Computed values

formula & case & functional & remark & relative energy with respect to the bulk rutile phase (P42/mnm) [meV per cation] & bulk energy of the corresponding polymorph with respect to rutile (P42/mnm) [meV per cation] \\
\hline
a free-standing (100) film of 8 cation layers cut from anatase (I41/amd) TiO2 & bare & PBEsol on r2SCAN+rVV10 geometries & not checked against measurements; these methods wrongly put other TiO2 phases below rutile & 130.9 & -63.4 \\